Computed values

compound & case & method & shortest O_ads–Hf_surf bond distance [Å] & largest change in Co-C bond length on adsorption [Å] & largest-magnitude change in C-C bond length on adsorption (signed) [Å] & largest change in C-O bond length on adsorption [Å] \\
\hline
CoCp(CO)2 adsorbed on hydroxylated monoclinic HfO2(-111), with 2.3 terminal OH, 2.3 bridging OH and 2.3 H2O per nm² & molecular adsorption, coverage 0.76 nm⁻² & r²SCAN+rVV10 & 2.54 & 0.041 & 0.038 & 0.013 \\